Simulation summary

Compound & Space group & System & Functional & Result & lab value \\
\hline
Ga3Se2S & - & free-standing 2D crystal & SevenNet-0 (machine-learned potential) & ΔH_f -0.62 eV per atom & - \\
tausonite (strontium titanate) & - & - & PBE & cell parameter a 3.938 angstrom; volumetric mass density 4.989 g/cm3; mean distance to the closest neighbouring atom 2.132 angstrom & a = 3.92 Å (single crystal), density = 5.13 g/cm³ (synthetic) \\
ScBi2GaO6 & R-3 & -1% biaxial strain in the (0001) plane & MACE-MPA-0 (machine-learned potential) & ΔE vs. the undeformed cell 2.362 meV per atom; average in-plane stress (tensile positive) -2.868 GPa & - \\
Zr2CN & R-3m & - & PW91 & average DOS within approximately ±0.2 eV of the Fermi level 0.261 states/eV per atom; Fermi-surface average of v_F 7.968 10⁵ m/s & - \\